Ti6Ge2Si [P-62m] was studied in DFT (PBEsol), where its C<sub>33</sub> equals 192.8 GPa, its C<sub>44</sub> equals 96.84 GPa, its Voigt-Reuss-Hill Poisson ratio ν<sub>VRH</sub> equals 0.260, its longitudinal sound velocity v<sub>l</sub> (polycrystalline) equals 6.855 km s⁻¹, its S-wave velocity of the polycrystalline material equals 3.905 km s⁻¹ and its Debye temperature from elastic wave velocities equals 516.1 K.
BaLu2O3 [P-3m1] was studied in DFT (PBEsol), where its C<sub>33</sub> equals 189.9 GPa, its C<sub>44</sub> equals 82.38 GPa, its Voigt-Reuss-Hill Poisson ratio ν<sub>VRH</sub> equals 0.215, its longitudinal sound velocity v<sub>l</sub> (polycrystalline) equals 4.526 km s⁻¹, its S-wave velocity of the polycrystalline material equals 2.728 km s⁻¹ and its Debye temperature from elastic wave velocities equals 365.9 K.
Within rVV10, NbSSe<sub>3</sub>W [P3m1, no. 156] is found to have a C<sub>33</sub> of 58.55 GPa, a C<sub>44</sub> of 9.70 GPa and a Voigt-Reuss-Hill Poisson ratio ν<sub>VRH</sub> of 0.271.
Within DFT (PBEsol), Al<sub>2</sub>Cu<sub>3</sub>Y [P6/mmm, no. 191] is found to have a C<sub>33</sub> of 228.3 GPa, a C<sub>44</sub> of 72.45 GPa, an intraband plasma frequency ω<sub>p</sub> (isotropic average) of 5.055 eV, an unscreened plasma energy in the basal plane of 4.809 eV, a c-axis Drude plasma frequency of 5.515 eV and a direction-averaged ρλ of 11.71 10⁻¹⁶ Ω m².
Within r2SCAN meta-GGA, TiGaB [P-6m2] is found to have a C<sub>33</sub> of 251.8 GPa, a C<sub>44</sub> of 127.9 GPa, a Voigt-Reuss-Hill Poisson ratio ν<sub>VRH</sub> of 0.235, a longitudinal sound velocity v<sub>l</sub> (polycrystalline) of 7.244 km s⁻¹, a S-wave velocity of the polycrystalline material of 4.262 km s⁻¹ and a Debye temperature from elastic wave velocities of 611.4 K.
Within DFT-LDA, InKO<sub>2</sub> [P6<sub>3</sub>/mmc, no. 194] is found to have a C<sub>33</sub> of 180.5 GPa, a C<sub>44</sub> of 43.39 GPa, a Voigt-Reuss-Hill Poisson ratio ν<sub>VRH</sub> of 0.282, a longitudinal sound velocity v<sub>l</sub> (polycrystalline) of 5.682 km s⁻¹, a S-wave velocity of the polycrystalline material of 3.132 km s⁻¹ and a Debye temperature from elastic wave velocities of 433.2 K.
Within DFT (PBEsol), Hf<sub>5</sub>W [P4/mmm, no. 123] is found to have a C<sub>33</sub> of 139.3 GPa, a C<sub>44</sub> of 63.34 GPa, an intraband plasma frequency ω<sub>p</sub> (isotropic average) of 5.000 eV, an unscreened plasma energy in the basal plane of 5.671 eV, a c-axis Drude plasma frequency of 3.265 eV and a direction-averaged ρλ of 7.692 10⁻¹⁶ Ω m².
YRh2PtB [P4/mmm] was studied in DFT (PBEsol), where its C<sub>33</sub> equals 390.3 GPa, its C<sub>44</sub> equals 59.30 GPa, its Voigt-Reuss-Hill Poisson ratio ν<sub>VRH</sub> equals 0.317, its longitudinal sound velocity v<sub>l</sub> (polycrystalline) equals 5.279 km s⁻¹, its S-wave velocity of the polycrystalline material equals 2.735 km s⁻¹ and its Debye temperature from elastic wave velocities equals 372.6 K.